r²SCAN gives ordered Hf0.75Zr0.25N(310) surface [Pm-3m, #221] a surface formation energy of 2.17 J/m². r2SCAN+rVV10 gives a (110) slab of lanthanum tungsten boride (LaWB4) [Pbam, #55] a surface formation energy of 2.40 J/m². r2SCAN+rVV10 gives the (11-21) surface of Mg2Al2Si6C7O3 [P-3m1] (remark: may be polar) a surface formation energy of 2.98 J/m². r²SCAN gives BeMg11Si12As24(12-2) surface [P1, #1] a surface formation energy of 0.74 J/m². r²SCAN predicts that the (101) surface of La2IrTa3O12 [P21] has a surface formation energy of 1.30 J/m². PBEsol predicts that the (221) surface of ZrIrPt2 [P4/mmm] has a surface formation energy of 2.62 J/m². r²SCAN gives Mg8Si7PoF48(01-15) surface [R-3, #148] (remark: may be polar) a surface formation energy of 0.91 J/m². r²SCAN gives a (111) slab of Ti-Ta-Ir compound TiTaIr2 [P4/mmm, #123] a surface formation energy of 2.04 J/m².